{"compound": "Au₂InSn₃", "space_group": "#115", "method": "PBEsol", "DOS within ~0.2 eV of EF [states/eV per atom]": 0.373, "direction-averaged ωp [eV]": 5.991, "intraband plasma energy for polarisation parallel to the basal plane [eV]": 5.824, "c-axis unscreened plasma energy [eV]": 6.312, "orientation-averaged ρλ product [10⁻¹⁶ Ω m²]": 13.45, "bulk resistivity × MFP, basal plane [10⁻¹⁶ Ω m²]": 13.87}